| compound | space group | system | functional | remark | result |
|---|---|---|---|---|---|
| intermediate of the gas-phase ligand exchange V(N(CH3)2)4 + AlH3 → VH(N(CH3)2)3 + AlH2(N(CH3)2) | - | doublet, with both the old and the new bonds | ωB97X-D3(BJ) | - | entropy change from the isolated reactants at 298 K and 1 bar -182.9 J/(mol K); vanadium–aluminum interatomic distance for the additional bond joining the reactants 2.83 angstrom; Mayer bond order (MBO) of the additional V–Al bond linking the reactants 0.21; Hirshfeld fragment charge (first reactant) 0.15 e; excess of spin-up over spin-down electrons on the first reactant's atoms 0.98 |
| single Zr atom on freestanding 1T-TiS2 monolayer with two S vacancies at nearest sites on opposite faces | - | - | HSE06+rVV10 on r2SCAN+rVV10 geometries | the same calculation in r2SCAN+rVV10 missed its lab check; the empty opening is metastable; at its deepest site the atom has taken the place of one Ti, which it pushed off; a lower state that displaces an atom of the sheet isn't counted | binding energy at the most stable site, relative to the free atom (positive = bound) 7.03 eV; energy relative to an adatom on the pristine sheet at its deepest site -0.86 eV |
| the aqueous cleavage of the Ge-O bond of Ge(OH)3-OGe(OH)3 (a cluster model of GeO2) by oxalic acid | - | 3 further explicit waters, etchant at 1 mol/L, associative path | r2SCAN-D4/SMD//B3LYP-D4 | this method missed its lab check | effective activation Gibbs energy at 25 °C (maximum rise above the lowest preceding minimum, reactants included) 43.1 kJ mol⁻¹; common logarithm of the transition-state theory (TST) rate per bond per second in 1 molar etchant at 25 °C 5.2 |
| underdense amorphous InGaZnO4 of density 5.24 g/cm³ | - | Ga atom (bonded to 4 O; 3.41 Å from the defect) at an O vacancy with one H 2.6 Å away (charge -1; as H on metal; the missing O was bonded to 2 In and 2 Zn; the metals nearest to the vacant site are In at 1.6 Å, In at 2.0 Å, Zn at 2.2 Å, Zn at 2.3 Å and Ga at 3.4 Å) | r2SCAN | not checked against measurements; a learned potential made the glass; metals trap two of the electrons, and in HSE06 such forms are almost never as stable as charge +1; without the cell's charged background, about 0.2 eV higher per unit of positive charge; with the core hole its sign may differ | initial-state Ga 1s core-level binding energy shift relative to the Ga average in the defect-free film 0.23 eV; defect-induced initial-state shift in the Ga 1s binding energy of the same atom 0.06 eV |
| wet-etch step in which aqueous OH⁻ breaks the Ge-Si bond of the SiGe cluster model GeH2(SiH3)-SiH3 | - | 1 explicit waters beyond the reactants, c(etchant) = 1 mol/L, direct, no adduct | ωB97M-V/SMD//B3LYP-D4 | this method missed its lab check; with so few waters the separated reactants lie too high, so the etchant seems too reactive | Gibbs free energy of the reactant complex relative to the separated reactants at 25 °C 26.5 kJ mol⁻¹; Gibbs free energy change from the isolated reactants to the first transition state, where the germanium–oxygen bond forms and the germanium–silicon bond breaks, at 25 °C 83.7 kJ mol⁻¹; Gibbs free energy of the intermediate (bond cleaved, new group on the central atom) relative to the separated reactants at 25 °C 75.8 kJ mol⁻¹; ΔG of TS2 vs. separated reactants (H transfer, 25 °C) 96.7 kJ mol⁻¹; free energy of the product complex with respect to the isolated reactants at 25 °C 23.2 kJ mol⁻¹ |
| C | Fd-3m | Ge on C's site next to Mg on C's site, charge -1, spin 1/2, about Cs symmetry, nucleus: Mg with 9 C at 1.81 to 2.22 Å and 1 Ge at 2.25 Å, part of the defect, 1.81 Å from the atom with the most spin | PBEsol on HSE06 geometries | - | ²⁵Mg quadrupolar coupling constant C_Q -16.7 MHz; ∫(ρ↑ − ρ↓) dV over the atom's Voronoi cell 0.023 electrons |
| GaN/Si3N4 heterostructure formed on the polar surfaces of GaN | - | Si atom (bonded to 1 H at 1.48 Å and 4 N at 1.79 to 2.08 Å; bonded to the added H; 1.3 Å into the amorphous Si3N4 from the interface at the N face (000-1) of GaN) at interstitial H (charge -1; 1.0 Å into the amorphous Si3N4 from the interface at the N face (000-1) of GaN) in a stack | r2SCAN ΔSCF on HSE06 geometries | atoms' shifts narrowly missed their lab check; one small model of the interface; the frozen core made Si's shifts 12% too large in test molecules | change in the same atom's Si 2p binding energy on introducing the defect -1.23 eV |
| InN (10-10) surface, otherwise clean | - | reaction Ga(CH3)3(g) + NH2* → NH(Ga(CH3)2)* + CH4(g) (exchange with a surface group; the two bonds swap partners) at a surface In atom, H on an adjacent N, 1.61 nm² surface cell | rev-vdW-DF2//r2SCAN+rVV10 | not checked against measurements; the surface rearranged as it relaxed | adsorption energy before reaction (negative if bound) -1.62 eV; energy of reaction between isolated reactants and isolated products -0.92 eV; E(adsorbed products) − E(separated reactants), before desorption -1.00 eV; ΔE_des of the gaseous product 0.09 eV |
| amorphous indium gallium oxide with an atomic In:Ga ratio of 1:2 | - | Ga atom (bonded to 5 O; 2.81 Å from the defect) at an O vacancy holding two H (charge 0; as two H on metals; the missing O was bonded to 1 In and 2 Ga; nearest metals Ga at 2.0 Å, Ga at 2.2 Å, In at 2.3 Å, Ga at 2.8 Å and Ga at 3.5 Å) | LAK on r2SCAN geometries | such values missed their lab check; a learned potential made the glass | C_Q (e²qQ/h) of ⁷¹Ga 10.7 MHz |
| an O vacancy near the interface of monoclinic HfO2(001) on amorphous SiO2 | - | 0.8 Å into the monoclinic HfO2 from interface 2, total charge +2, reaction: H in the O vacancy + H on a nearby anion → the vacancy + H2 | r2SCAN + transition-state theory with a kT/h prefactor | one path at one site in one model; not checked against measurements | decadic logarithm of the forward rate constant in 1/s, corrected for zero-point energy, at 125 °C -0.1; decadic logarithm of the forward rate constant in 1/s, corrected for zero-point energy, at 400 °C 5.5 |
| short-circuited capacitor of tetragonal P4mm PbZr0.5Ti0.5O3(001) with Co-terminated CoAl(001) electrodes | - | 17 cation planes thick, ending in (Zr,Ti)O2, ordered alloy, CsCl-type CoAl strained to fit the film, abrupt single-domain model | r2SCAN+rVV10 | not checked against measurements; sensitive to spin; a band edge is near the Fermi level in r2SCAN+rVV10, so carriers may spill into the film | D (mid-film) 73.6 μC cm⁻² |
| adsorbate-free AlAs(110) | - | band of the skeletal bend at C bonded to As and three C (mixed with the C-As stretch of AsH bonded to Al and C; bend of AsH bonded to Al and C; the higher in wavenumber of 2 such; one mode per cell) at the reacting site after the step AsH2C(CH3)3(g) → AsHC(CH3)3* + H* (at two bonded surface atoms (bare Al and bare As)), slab model with a cell area of 1.4 nm² | PBEsol | not checked against measurements; the product may have lower forms; rough, from few k-points | IR band intensity per simulation cell (sum over both field directions parallel to the surface) 2.2 km/mol |
| SiHCH3(ads) → CH3(ads) + SiH(ads) on mixed-terminated (Co/Si) CoSi2(110) | - | - | harmonic transition-state theory on r2SCAN+rVV10//rev-vdW-DF2 | the same calculation in rev-vdW-DF2 missed its lab check on barriers | log10 of the forward rate constant in s⁻¹ at 200 °C 1.6; log10 of the forward rate constant in s⁻¹ at 300 °C 3.5; log10 of the forward rate constant in s⁻¹ at 400 °C 4.9; 300 °C reverse rate constant per site at unit coverages, log10(k/s⁻¹) 2.5 |
| CH3CH2CHC* → CH3CHCHC* + H* on the Si-terminated (10-11) surface of hexagonal MoSi2 | - | - | r2SCAN+rVV10//rev-vdW-DF2 | the same calculation in rev-vdW-DF2 missed its lab check | forward activation barrier from the adsorbed reactant 1.37 eV |
| amorphous indium gallium zinc oxide with an atomic ratio of In:Ga:Zn = 3:2:1 | - | O atom (bonded to 1 In, 1 Ga and 2 Zn; 3.82 Å from the defect) at interstitial H (charge -1; as a hydroxyl; nearest metals Ga at 2.5 Å, In at 2.7 Å, In at 2.9 Å, In at 2.9 Å and In at 3.0 Å) | LAK on r2SCAN geometries | such values missed their lab check; a learned potential made the glass; it may ionize in a larger cell; metals trap two of the electrons, and in HSE06 such forms are almost never as stable as charge +1; includes a lasting rearrangement of the glass | nuclear quadrupole coupling constant C_Q of ¹⁷O -2.09 MHz |
| Si(NHSiH3)2(NH2)-NHSiH3 + HF reaction in water (Si–N bond breaking, silicon nitride cluster model) | - | 1 M etchant, 3 more waters treated explicitly, associative channel | PBE0-D3(BJ)/SMD//B3LYP-D4 | this method missed its lab check | ΔG for forming the fourth intermediate, an adduct, from the isolated reactants at 25 °C -6.4 kJ mol⁻¹; TS4 Gibbs energy ΔG referenced to the separate reactants at 25 °C (Si–N bond rupture) 5.7 kJ mol⁻¹ |
| Hf0.5Zr0.5O2 (polar orthorhombic, No. 29) doped with Ba and Ta on 3.12% and 6.25% of the cation sites respectively | - | fully relaxed Zr15Hf14Ta2BaO64 supercell, one special quasi-random structure | r2SCAN | not checked against measurements | mean high-frequency relative permittivity 4.92 |
| the reaction HCOOH* → COOH* + H* on Rh(211) precovered with 1.7 (Cp) per nm² | - | 1.78 nm² cell | harmonic transition-state theory on rev-vdW-DF2 | this method missed its lab check on clean surfaces' barriers; the barrier may be too high, as the path starts above the reactants' lowest state; the layer rearranges into a higher form than its reference, and a lower one may exist; the search may have missed a lower arrangement of the layer; the saddle is mainly another motion than the bond's breaking | log10 of the forward rate constant in s⁻¹ at 200 °C 7.9; log10 of the forward rate constant in s⁻¹ at 300 °C 8.6; log10 of the forward rate constant in s⁻¹ at 400 °C 9.2; 300 °C reverse rate constant per site at unit coverages, log10(k/s⁻¹) 1.7 |
| (001)-oriented SrTiO3/CaTiO3 perovskite superlattice | - | 1/3 superlattice, fully relaxed, space group Pmc2₁, pseudocubic axes with a ≤ b | r2SCAN+rVV10 | not checked against measurements; omits the quantum motion that keeps real SrTiO3 non-polar | mean polar off-centring of titanium along the a axis 0.004 angstrom; mean Ti polar displacement ⟨u_b⟩ 0.004 angstrom; mean polar displacement Δ_Ti along c 0.000 angstrom; formal-charge ionic polarization 0.2 μC cm⁻² |
| bare Ag(111) | - | ordered monolayer of the phosphonic acid C10H6F17O3P (R-PO(OH)2 → RPO3* + H2, R = 1H,1H,2H,2H-perfluorodecyl), 2.32 molecules per nm², 1 per cell | r2SCAN+rVV10 on rev-vdW-DF2 geometries | not checked against measurements | average reaction energy per adsorbate (uncoated surface and gas as reference, negative = favourable) -0.93 eV; WF of the uncoated surface 4.52 eV |
| HfF4(100) | - | ligand transfer F* + Ti(NMe2)4 → NMe2* + TiF(NMe2)3, which hands NMe2 to a top Hf atom (originally bonded to 6 F), in-plane supercell area: 1.52 nm2 | HSE06-D3(BJ)//r2SCAN+rVV10 | not checked against measurements | adsorption energy before reaction (negative if bound) -1.83 eV; E_rxn, isolated reactants to isolated products -0.52 eV; energy of the adsorbed products relative to the separated reactants, before desorption -1.86 eV; energy change on desorption of the gaseous product 1.34 eV |
| α-alumina | R-3c | Si_Al-Ge_Al, spin-1/2 center with charge +1 and roughly C1 symmetry | r2SCAN on HSE06 geometries | this charge is never the stable one | N↑ − N↓ summed over all Al atoms 0.01 electrons; N↑ − N↓ summed over all Ge atoms 0.40 electrons; N↑ − N↓ summed over all O atoms 0.58 electrons; N↑ − N↓ summed over all Si atoms 0.00 electrons |
| amorphous indium gallium zinc oxide with an atomic ratio of In:Ga:Zn = 2:3:1 | - | O atom (neighbours Ga at 1.85 Å (which has 4 O), In at 2.09 Å (5 O), In at 2.14 Å (5 O)), non-defective cell, melt-quench realization 7, spectrum broadened by 1 eV, photon energies calibrated using the experimental ZnO peak | LAK with a full core hole on r2SCAN geometries | such values missed their lab check; a learned potential made the glass | position of the 5th of 5 absorption peaks at the O K edge 545.8 eV |
| near-interface O dangling bond bonded to two Hf for a-HfO2 on 1L-WSe2 | - | 1.5 Å into the amorphous HfO2 from interface 1, total charge 0, reaction: O-H + H′2 → O-H′ + HH′ | RPBE | one path at one site in one model; HSE06 and r2SCAN have different tops; r2SCAN's zero-point terms may not suit the hybrids; not checked against measurements | energy at the top of the reaction barrier, taking the isolated uncharged passivated site plus H2 in vacuum as zero 3.88 eV |
| AlH(CH3)2(ads) → AlH(CH3)(ads) + CH3(ads) on the Al-terminated (100) surface of RuAl at a CO precoverage of 11.2 nm⁻² | - | periodic surface cell of 1.07 square nanometres | RPBE//rev-vdW-DF2 | an adsorbed state may be short-lived; the layer rearranges into a higher form than its reference, and a lower one may exist; the barrier may be too low, as DFT didn't follow the whole path; the reactant is unbound in this method, so this means little | forward activation barrier from the adsorbed reactant 3.22 eV |
| α-cristobalite SiO2(101) slab bearing 4.9 single silanols (≡Si-OH) per square nanometer of surface | - | band of the C-O stretch of CO bonded to Ru (the higher in wavenumber of 2 such; one mode per cell) at the reacting site after the step O-H* + RuCpEt(CO)2 → O-Ru(C5H5)(CO)2* + C2H6, slab model with a cell area of 1.6 nm² | rev-vdW-DF2 | not checked against measurements; the product may have lower forms | absolute IR intensity A per cell (E-field perpendicular to the surface) 0.4 km/mol |
| gaseous NOI | - | name: iodooxonitrogen | binary-encounter-Bethe (BEB) theory on Hartree-Fock orbitals with an ωB97M-V threshold | this method missed its lab check | peak total electron-impact ionisation cross-section 8.02 Å² |
| gaseous VCl3(NEt2) | - | name: trichloro(diethylamido)vanadium | binary-encounter-Bethe (BEB) theory on Hartree-Fock orbitals with an ωB97M-V threshold | not checked against measurements; its ionization threshold is unsure | Maxwellian electron-impact ionization rate coefficient at T_e = 2 eV 3.8e-16 m³/s; Maxwellian electron-impact ionization rate coefficient at T_e = 3 eV 3.6e-15 m³/s; Maxwellian electron-impact ionization rate coefficient at T_e = 5 eV 2.6e-14 m³/s; Maxwellian electron-impact ionization rate coefficient at T_e = 10 eV 1.5e-13 m³/s |
| Cd-doped AlAs (F-43m, 6.8×10²⁰ cm⁻³, 3.12% of Al sites substituted) | - | regularly spaced neutral dopants, constrained to the pristine r2SCAN cell | r2SCAN | not checked against measurements | direction-averaged linear strain of the lattice at zero stress 0.211 %; Δa/a per unit doping concentration 3.09 Å^3; theoretical ΔE_g from dopant-induced strain only 0.010 eV |
| Co substituting for Ni at the Σ5 (210)[001] symmetric tilt grain boundary in CsCl-type NiAl | - | substituting for Ni 2.7 Å from the boundary plane, one solute atom per 0.73 nm² | r2SCAN | not checked against measurements | ΔE_seg from a substitutional site in bulk NiAl (negative = attractive) 0.02 eV |
| Ti(CH3)Cl3(ads) → TiCl3(ads) + CH3(ads) on the Al-terminated (110) surface of Al3Ti at a C2H5 precoverage of 5.7 nm⁻² | - | periodic surface cell of 1.4 square nanometres | r2SCAN+rVV10//rev-vdW-DF2 | the same calculation in rev-vdW-DF2 missed its lab check on clean surfaces' barriers; an adsorbed state may be short-lived; the program warned about an electronic state; the layer rearranges into a higher form than its reference, and a lower one may exist; a lower path may have been missed; only an estimate, as no saddle converged | forward activation barrier from the adsorbed reactant 1.74 eV |
| 4H-SiC(0001), with one OH on each top Si atom | - | band of the bend of OH bonded to Si (the higher in wavenumber of 2 such; one mode per cell) at the reacting site before the step O-H* + HfCl4 → O-HfCl3* + HCl, 1.0 nm² cell | PBEsol | not checked against measurements; an idealized termination; rough, from few k-points | IR band intensity per simulation cell (sum over both field directions parallel to the surface) 1500 km/mol |